First-principles data

We ran DFT-r2SCAN on MnSc2Se4 (No. 227) and found that its lead of the lowest order, collinear or not, over parallel spins is 5 meV per magnetic atom.
When orthorhombic trinickel bis(arsenate) is calculated with r²SCAN+U, the lead of the lowest order, collinear or not, over parallel spins is 6 meV per magnetic atom.